Simulation summary

Compound & Case & Theory & Result \\
\hline
gaseous SnMe3(OiPr) & name: isopropoxotrimethyltin & ωB97X-D3(BJ) & Sn-C distance (center to ligand) 2.129 Å; Sn-O distance 1.978 Å; smallest C-Sn-C angle 112 degrees; largest C-Sn-C angle 113 degrees; smallest C-Sn-O angle 103 degrees; largest C-Sn-O angle 108 degrees \\
gaseous SnEt4 & name: tetraethyltin & ωB97X-D3(BJ) & Sn-C distance (center to ligand) 2.143 Å; smallest C-Sn-C angle 108 degrees; largest C-Sn-C angle 111 degrees \\